Within PBEsol, Y3Pd2Al7 [R-3m] is found to have an E_form of -0.72 eV atom⁻¹.

Within r2SCAN, RuNi2Cu3 [Pm] (biaxially strained by +2% in the (010) plane) is found to have a longest center-to-vertex distance in the Ni coordination polyhedron of 2.628 Å and a strain component in the direction normal to (010) of -1.303 %.

AsS2 [C2/m] was studied in GLLB-SC, where its electron band mass equals 0.61 m_0.

Lu4ZrAg5 [P4/mmm] (cell parameters taken from Sc4ZrAg5) was studied in vdW-DF-cx, where its electronic DOS in a window of about ±0.2 eV centered on the Fermi energy equals 0.724 states/eV per atom.